InAgCu2 [P-3m1] by PBEsol => calculated density 9.270 g/cm³, nearest-neighbor distance averaged over all atoms 2.683 Å, a-axis lattice constant 2.929 Å, c-axis length 8.435 Å, mean distance between the indium site and the 12 closest atoms 2.836 Å
CdCa3Rb4Cl12 [Im-3m], +1.5% [001] uniaxial strain by LDA => volume 28.2 Å³/atom
RhRu [C2], 16 GPa by AM05 => volume 12.7 Å³/atom
ordered Cd0.5Zn0.5S0.5Se0.5 [R3m] by RPBE => polycrystalline shear modulus in the Voigt-Reuss-Hill approximation 17.85 GPa, VRH Young's modulus 47.95 GPa, elastic tensor component C11 82.29 GPa, elastic tensor component C12 38.75 GPa, elastic tensor component C13 32.27 GPa